DFT results

ZnEt2 adsorbed on bare Ge(100), with buckled dimers (p(2×2)), coverage 0.78 per nm², reacted: split into ZnC2H5 (on Ge) and C2H5 (on Ge), 1 Zn-C bond opened / rev-vdW-DF2//r2SCAN+rVV10 (remark: the same calculation in r2SCAN+rVV10 missed its lab check; other products may be lower) / reactive adsorption energy E_ads vs. gas-phase adsorbate (more negative = stronger binding) -1.98 eV
cyclo[CCHCHCHCH](ads) → cyclo[CCCHCHCH](ads) + H(ads) over Si-terminated Mo3Si (110) / optB88-vdW//rev-vdW-DF2 (remark: not checked against measurements) / reaction energy at infinite separation of the adsorbed species 0.56 eV
bare TiN(100) slab, tricarbonyl(1,3-cyclohexadiene)ruthenium adsorbed on a full inhibitor layer of acetic acid (bound by AcOH → C2H3O2* + ½ H2; 5.6 per nm²), at a gas pressure of 10 Pa, in a 1.78 nm² simulation cell / transition-state theory on r2SCAN+rVV10 (remark: not checked against measurements; its electronic state is in doubt; with estimated vibrations) / log10(θ) at adsorption-desorption equilibrium for the intact molecule, 250 °C, reactions ignored -10.8
Cu2/MoS2 monolayer, freestanding, with 1 in 16 top S atoms vacant, without surface reaction / HSE06+D3(BJ)//r2SCAN+rVV10 (remark: the same calculation in r2SCAN+rVV10 missed its lab check; only one of the forms has an atom in the vacancy; a much lower form may have been missed) / energy of the heaped or upright form less the flat-lying form 2.14 eV
elementary step CHNH2* → CNH2* + H* at the Si/Ti-terminated (0001) surface of Ti5Si3 / optB88-vdW//rev-vdW-DF2 (remark: the same calculation in rev-vdW-DF2 missed its lab check; the program warned about an electronic state) / Ea from the adsorbed reactant 0.78 eV
H_i defect in amorphous In-Ga-Zn oxide, cation ratio In:Ga:Zn = 3:1:2, mean across sites / r2SCAN + transition-state theory (remark: a learned potential made the glass; not checked against measurements) / log10(k/s⁻¹) for the lowest-barrier proton transfer between O atoms at 100 °C, q = +1 4.5 / log10(k/s⁻¹) for the lowest-barrier proton transfer between O atoms at 250 °C, q = +1 6.9 / log10(k/s⁻¹) for the lowest-barrier proton transfer between O atoms at 400 °C, q = +1 8.3
amorphous In-Ga-Zn oxide (In:Ga:Zn = 10:1:1), In atom (bonded to 5 O; 3.27 Å from the defect) at interstitial H (charge -1; as H on metal; nearest metals In at 2.0 Å, In at 2.0 Å, In at 2.5 Å, In at 3.0 Å and Zn at 3.1 Å) / r2SCAN (remark: not checked against measurements; a learned potential made the glass; usually not the lowest form at this charge; without the cell's charged background, about 0.2 eV higher per unit of positive charge; with the core hole its sign may differ) / In 1s BE shift (initial state only) vs. mean In BE of the defect-free film 0.29 eV / initial-state In 1s core-level binding energy shift relative to the same atom in the defect-free structure -0.06 eV
the reaction CH3CH(CH3)NCCH2* → CH3C(CH3)NCCH2* + H* on Si-terminated CoSi2(111) / optB88-vdW//rev-vdW-DF2 (remark: not checked against measurements) / reaction energy at infinite separation of the adsorbed species 0.66 eV
adsorbed SiBrCl on Si-terminated tetragonal MoSi2(112) / rev-vdW-DF2 / shortest silicon-silicon bond from adsorbate to surface 2.28 angstrom / shortest interfacial Si–Mo bond, adsorbate Si to surface Mo 2.54 angstrom / Cl–Si bond length in the adsorbate 2.10 angstrom / Si–Br bond length in the adsorbate 2.26 angstrom
SiHCH2CHCH2* ⟶ SiCH2CHCH2* + H* at the Ni-terminated (100) facet of δ-phase Ni2Si (lattice constants b < a < c) / optB88-vdW//rev-vdW-DF2 (remark: not checked against measurements) / reaction energy at infinite separation of the adsorbed species -0.02 eV
Hf0.5Zr0.5O2 with tungsten on 12.5% of its cation sites and charge-compensating vacancies on 6.25% of its cation sites, in the polar orthorhombic Pca2_1 phase, σ = 0, Zr14Hf12W4O64 SQS (one configuration), monodomain, direction 1 = longest axis, direction 3 = +P defined from the fluorite structure / r2SCAN (remark: not checked against measurements; the polar phase is strongly distorted; functionals disagree widely) / substrate-clamped piezoelectric response d33,f along c -4.25 pm/V
bare MgO(100) slab, etch step CH2F2(g) → CH2F (on 1 Mg and 1 O) + F (on 1 Mg) (CH2F2 breaking its C-F bond), simulation box with 1.41 nm² in-plane area / HSE06-D3(BJ)//r2SCAN+rVV10 / theoretical band gap of the thin slab before the reaction step, including surface states 4.87 eV / energy of the highest occupied state of the initial slab, referenced to vacuum -6.11 eV / lowest unoccupied orbital energy of the initial slab on the absolute vacuum scale -1.24 eV / theoretical electronic band gap of the thin slab in the transition structure, with surface states included 3.58 eV / theoretical thin-slab energy gap with the products still on the surface, taking surface states into account 4.90 eV
(110) surface of silicon with every outermost atom terminated by a single hydrogen atom, etch step (*Si)(*SiH)2SiH + HBr(g) → (*SiH)2SiHBr + *SiH (HBr breaking the Si-Si back bond), simulation box with 1.25 nm² in-plane area / HSE06-D3(BJ)//r2SCAN+rVV10 with a ωB97M-V cluster correction (remark: r2SCAN+rVV10 missed its lab check on barriers) / barrier height ΔE‡ above the adsorbed pre-reaction complex 2.36 eV / transition-state energy relative to the separated reactants 2.22 eV / reverse activation energy 2.73 eV / overall energy barrier (largest rise from any state to a later one) 2.36 eV
product complex for the gas-phase ligand-exchange reaction SiH2I2 + Al(CH3)3 → SiH2ICH3 + Al(CH3)2I, singlet state / PBE0-D3(BJ)//ωB97X-D3(BJ) (remark: not checked against measurements) / enthalpy at 298 K with respect to the infinitely separated reactants -133.6 kJ/mol
non-crystalline HfAl2O5, reaction Hf-O + H2O → Hf-OH + H-O of one molecule with one Hf-O bond, one Hf–O bond (2.07 Å, chosen for a low saddle-point energy), Hf under attack 7-fold coordinated by O, leaving O shared by 2 Al and 1 Hf at 103° and 104° to the bond / PBE0-D3(BJ) on r2SCAN+rVV10 geometries (remark: barely checked against measurements; a learned potential made the glass; other bonds change too; probably about 0.2 eV too low, to judge by coupled cluster on molecules; the search is unsure in glasses with a metal; the attacked bond doesn't fully break; includes a lasting rearrangement of the glass) / transition-state energy relative to the gas-phase molecule and pristine glass -0.05 eV
self-trapped holes (a peroxide at charge +2) in amorphous InGaZnO4 of low density (5.53 g/cm³), on atoms within a few Å of an O site at the top of the valence band, originally bonded to Zn at 1.92 Å, Zn at 1.93 Å, Zn at 2.03 Å, In at 2.13 Å / HSE06 (relaxed in HSE06) (remark: a learned potential made the glass; not checked against measurements, and a related check on crystals missed; one site in one model) / E_CBM - E(2+/0) 1.92 eV / E_CBM - E(2+/1+) 1.47 eV / E_CBM - E(1+/0) 2.37 eV / E(2+/0) - E_VBM 0.69 eV / E(2+/1+) - E_VBM 1.14 eV / E(1+/0) - E_VBM 0.24 eV
amorphous HfO2 film surface with an areal OH density of 6.7/nm², reaction [C6H6N]* + Hf(MeCp)2Me2 → Me* + [C6H6N]Hf(MeCp)2Me (Hf(MeCp)2Me2 = dimethylbis(methylcyclopentadienyl)hafnium) at a full inhibitor layer of aniline (bound by aniline + OH* → C6H6N* + H2O; 4.2 per nm²), less one molecule per cell,, at a gas pressure of 10 Pa, in a 1.19 nm² simulation cell / transition-state theory on optB88-vdW//r2SCAN+rVV10 (remark: not checked against measurements; from a constrained structure, not a true saddle; one patch of a glass that a learned potential made; with estimated vibrations) / Arrhenius activation energy for reaction from the adsorbed state (250 °C) 1.75 eV / log10 of the surface reaction rate constant relative to the adsorbed state, k in s⁻¹, T = 250 °C -5.5 / decadic logarithm of the reverse reaction rate constant, k in s⁻¹, at 250 °C -1.4 / log10 of the probability of reaction per gas-surface collision at 250 °C -14.9
gas-phase ion-pair formation e⁻ + Mo(NtBu)Me2 → MoMe2⁻ + NtBu⁺ (rearranged) + e⁻ / r2SCAN-D4//ωB97X-D3(BJ) (remark: not checked against measurements; a ground state's spin is unsure) / thermodynamic threshold energy at 0 K 9.88 eV
bare Ru(0001), reaction Hf(OtBu)4 → Hf(OtBu)3* + OtBu* (Hf(OtBu)4 = tetrakis(tert-butoxo)hafnium) at a full inhibitor layer of ethanol (bound by EtOH → C2H5O* + ½ H2; 5.7 per nm²), 1.57 nm² cell / optB88-vdW//r2SCAN+rVV10 (remark: not checked against measurements; from a constrained structure, not a true saddle; the inhibitors move aside, over an unknown barrier) / transition-state energy relative to the separated reactants 2.74 eV / barrier height measured from the adsorbed state 3.89 eV / ETS(inhibited) − ETS(uninhibited), each at its best site 4.67 eV
amorphous oxide of Ga and Zn in the atomic ratio 1:1, Zn atom (bonded to 4 O; 3.11 Å from the defect) at interstitial H (charge -1; as H on metal; nearest metals Zn at 1.7 Å, Zn at 1.8 Å, Ga at 2.5 Å, Zn at 3.1 Å and Ga at 3.3 Å) / r2SCAN (remark: not checked against measurements; a learned potential made the glass; usually not the lowest form at this charge; without the cell's charged background, about 0.2 eV higher per unit of positive charge; with the core hole its sign may differ) / Zn 1s BE shift (initial state only) vs. mean Zn BE of the defect-free film -0.24 eV / initial-state Zn 1s core-level binding energy shift relative to the same atom in the defect-free structure -0.06 eV
CCCHO adsorbed on Mo(110) / rev-vdW-DF2 / shortest interfacial C–Mo bond, adsorbate C to surface Mo 2.01 angstrom / shortest interfacial O–Mo bond, adsorbate O to surface Mo 2.14 angstrom / longest carbon-carbon bond length in the adsorbate 1.42 angstrom / C–H bond length in the adsorbate 1.10 angstrom / C–O bond length in the adsorbate 1.39 angstrom
reaction Ru(Me-amd)(CO)* → Ru(Me-amd)* + CO* on Al-terminated RuAl(100), Me-amd: N,N'-dimethylacetamidinate / harmonic transition-state theory on rev-vdW-DF2 (remark: this method missed its lab check on barriers) / log10(k1/s⁻¹), forward step, T = 200 °C -9.9 / log10(k1/s⁻¹), forward step, T = 300 °C -5.6 / log10(k1/s⁻¹), forward step, T = 400 °C -2.6 / log₁₀(k_−1/s⁻¹), reverse step, per site with θ = 1 for each reacting adsorbate, T = 300 °C 12.4
AlN(0001) slab in which three of every four top aluminum atoms carry NH2 and the fourth carries NH3, acetic acid adsorbed, 1.00 nm² of surface per supercell / transition-state theory on rev-vdW-DF2//r2SCAN+rVV10 (remark: not checked against measurements; the polar slab has an unscreened field) / Ea(molecular desorption, 250 °C) in the Arrhenius rate law 0.47 eV / log10 of the rate constant for non-dissociative desorption in s⁻¹ at 150 °C 11.0 / log10 of the rate constant for non-dissociative desorption in s⁻¹ at 250 °C 12.1 / log10 of the rate constant for non-dissociative desorption in s⁻¹ at 350 °C 12.8
reaction Si(OH)3(OCH3) + H2O → CH3OH + Si(OH)4 in aqueous solution, undissociated solutes at 1 mol L⁻¹ in pure water, no explicit solvent molecules / ωB97M-V/SMD//B3LYP-D4 (remark: checked against only a few measurements) / reaction free energy at 25 °C -9.3 kJ/mol / ΔrE (electronic) 1.3 kJ/mol
alpha-quartz O2Si (space group P3221, no. 154), complex of substitutional carbon on the silicon site and substitutional nitrogen on the oxygen site, charge 0, spin 1/2, about C1 symmetry, nucleus: O with 1 C at 1.39 Å and 1 Si at 1.64 Å, 2.26 Å from the atom with the most spin / r2SCAN on HSE06 geometries (remark: in a test radical the isotropic part was over 25% off the all-electron value) / ¹⁷O isotropic hyperfine coupling constant -32.7 MHz / ¹⁷O dipolar hyperfine coupling T (A∥ = a_iso + 2T) -11.1 MHz
amorphous oxide of In and Ga in the atomic ratio 3:1, H atom (neighbours In at 1.69 Å (which has 4 O); nearest O at 2.28 and 2.39 Å) at interstitial H (charge -1; as H on metal; nearest metals In at 1.7 Å, Ga at 2.3 Å, In at 3.0 Å, Ga at 3.2 Å and Ga at 3.2 Å) / LAK on r2SCAN geometries (remark: such values missed their lab check, which had only other elements; a learned potential made the glass; the structure isn't a minimum in HSE06; usually not the lowest form at this charge; includes a lasting rearrangement of the glass) / C_Q (e²qQ/h) of ²H 0.081 MHz / asymmetry ηQ of the quadrupole coupling tensor 0.11
complex of one oxygen vacancy and 2 fluorine atoms near the a-SiO2/a-InGaZnO4 interface, at a depth of 2.2 Å in amorphous InGaZnO4 from interface 2 / HSE06 (remark: one site in one model; shallow levels aren't counted) / stable charge q between the valence and conduction band edges of a-InGaZnO4 0.00 e
In-Ga-Zn oxide (amorphous, 1:1:2 metal atomic ratio), O atom (bonded to 1 In, 1 Ga and 1 Zn; 3.01 Å from the defect) at an O vacancy holding one H (charge -1; as H on metal; the missing O was bonded to 2 Ga and 1 Zn; nearest metals In at 1.8 Å, Zn at 2.1 Å, Ga at 2.7 Å, In at 3.0 Å and Ga at 3.1 Å) / r2SCAN (remark: such values missed their lab check; a learned potential made the glass; it may ionize in a larger cell; metals trap two of the electrons, and in HSE06 such forms are almost never as stable as charge +1) / ¹⁷O C_Q 4.20 MHz / asymmetry ηQ of the quadrupole coupling tensor 0.64
β-Si3N4(0001) surface terminated with 6.0 NH2 and 6.0 NH per nm², band of the antisymmetric N-H stretch of hydrogen-bonded NH2 bonded to Hf and Si (one mode per cell) at the reacting site before the step N-HfCl3* + NH3 → N-HfCl2(NH2)* + HCl (earlier: HfCl4 binds at N-H and loses Cl as HCl), computational cell 1.5 nm² in area / r2SCAN+rVV10 / mean bond length ⟨r⟩ of the stretching bonds 1.019 angstrom / longitudinal interatomic force constant (Cartesian IFC) of the bond 38.7 eV/Å² / length of the H···N hydrogen bond 2.11 angstrom
the gas-phase dissociation InF3(SMe2)⁺ (in loosely held pieces) → InF2(SMe2) + F⁺ / ωB97M-V//ωB97X-D3(BJ) (remark: not checked against measurements) / ΔE of dissociation at 0 K 12.76 eV
α-Al2O3 (space group R-3c, no. 167), substitutional boron on the oxygen site / DD-RSH-CAM / zero-phonon line (ZPL) for electron capture at q = +3 5.07 eV / reorganization energy for electron capture by the q = +3 defect 1.73 eV / mean phonon energy Eph for capture of an electron by the +3 charge state 99 meV / lower limit of the Huang-Rhys parameter for electron capture at q = +3 17.4 / classical barrier height Eb for radiationless electron capture at defect charge +3 1.62 eV / emission peak energy for radiative electron capture in charge state +3 3.34 eV
intermediate in the aqueous cleavage of the In-O bond of In(OH)2(H2O)-OSn(OH)3 (a cluster model of an oxide of In, Ga, Zn or Sn, such as IGZO or ITO) by HF with H3O⁺, 3 further explicit waters, etchant at 1 mol/L, its parts already together, a path on which the metal first binds the new group; at this point: with the bond whole and a new group other than water on the metal / B3LYP-D4/C-PCM / r(In–O_leaving) 2.144 angstrom / new-bond length d(In–F) 2.040 angstrom / ∠(new bond, bond to LG) 172 degrees